Calculated properties

formula; symmetry; system; method; remark; result
wurtzite GaN; P63mc, hexagonal; Si_Ga–F_i pair; HSE06; Si_Ga–F_i(+2) can rearrange into a lower defect; "metastable (2+/+) level relative to the valence band maximum 0.37 eV; metastable (2+/+) level's depth below the conduction band minimum 2.83 eV"
Sc2O3; Ia-3; Pt migration by the interstitial mechanism, bixbyite, charge +2; r²SCAN; -; 3D migration energy barrier Em 1.33 eV
LaAgAs2; Pbcm; (120) surface, ending in As over As and La; r²SCAN; -; direction-averaged surface stress (tensile positive) 0.8 N/m
Cs1 Po2 Sb1; P21/c, monoclinic; H_i center; HSE06; -; "(+/−) level relative to the valence band maximum 0.52 eV; (+/−) level's depth below the conduction band minimum 0.23 eV"
Ba1 F7 Ga1 Zn1; P21/c, monoclinic; Al_Zn center; r2SCAN with HSE06 band edges; -; emission FWHM at 300 K for hole capture in charge state 0 0.98 eV
Cu6 Se8 Sn1 W1; F-43m, cubic; Se_i center, in the growth regime where the defect forms most readily; r2SCAN with HSE06 band edges; further charges may be stable; formation energy with the Fermi level at midgap 2.11 eV
ZB InP; -; Hf_In center; r2SCAN+rVV10 with HSE06 band edges; -; "(+/0) level relative to the valence band maximum 1.41 eV; (+/0) level's depth below the conduction band minimum 0.01 eV"
stannite Cu2CdSiTe4; I-42m, tetragonal; Mg_Cu center, in the growth regime where the defect forms most readily; r2SCAN+rVV10 with HSE06 band edges; -; formation energy with the Fermi level at midgap 0.81 eV
(10-10)-oriented Al2 Ge2 Sr1 surface; P-3m1, trigonal; terminated by a half-occupied layer of Sr, with AlGe beneath; r²SCAN; -; specific surface energy 0.9 J/m2
Sr2RuGa; R3m; -; r2SCAN+rVV10; -; ΔEf -0.2 eV per atom
Ni0.375Zn0.625TiO3; R-3, rhombohedral; random solid solution; r2SCAN+U; -; ΔEf -2.6 eV per atom
O2 Zr1; -; diffusion of the Y_Zr-V_Zr complex, monoclinic, -5 charge state; HSE06; "The guest and the vacancy have formal charges of one sign, so they may repel, and be kept together only by the definition; this method missed its lab check"; migration energy along the [0 0 1] direction 2.49 eV
As1 Ca1 Mg1 Sb1 Sr1; Cmc21, orthorhombic; hole trapped by its own lattice distortion; r2SCAN+rVV10; no self-trapped carrier was found; self-trapping energy 0.00 eV
stibnite-type BiSbSe3; -; Te_Sb center, in the growth regime where the defect forms most readily; r2SCAN+rVV10 with HSE06 band edges; -; formation energy with the Fermi level at midgap 0.20 eV
AgInGeTe4; I-4; In vacancy; HSE06; further charges may be stable; "(+/−) level relative to the valence band maximum 0.17 eV; (+/−) level's depth below the conduction band minimum 1.17 eV; (−/3−) level relative to the valence band maximum 1.09 eV; (−/3−) level's depth below the conduction band minimum 0.26 eV"
fergusonite HoTaO4; C2/c, monoclinic; O_i center; r2SCAN with HSE06 band edges; -; "number of unpaired electrons in the +2 charge state 0.00; number of unpaired electrons in the +1 charge state 1; number of unpaired electrons in the 0 charge state 0.00; number of unpaired electrons in the -2 charge state 0.00"